DFT results

rhombohedral elemental bismuth (space group R-3m, #166), substitutional Co atom, site fraction 1/32 by SevenNet-l3i5 (machine-learned potential) → ΔE_sub 1.5 eV
YCu6Ga6 (space group C2/m, #12), Si atom occupying a Ga lattice site (site 3 of 3), site fraction 1/12 by GGA-PBEsol → density of states N(E) averaged over approximately EF ± 0.4 eV 0.259 states/eV per atom
Ag2GaBS4 (space group I-4), (100) surface, 5.5 Å film by GGA-PBEsol → surface formation energy 0.5 J m⁻²
ilmenite cadmium metastannate (space group R-3, #148), Rh atom occupying a Sn lattice site, site fraction 1/8 by HSE06 hybrid DFT (remark: doubtful: it includes the strain energy of another functional's geometry) → ΔE_sub 3.2 eV